PET-OMat-S+D3(BJ) (machine-learned potential) run on wurtzite SZn finished: energy relative to the P3m1 structure = 3.07 meV/atom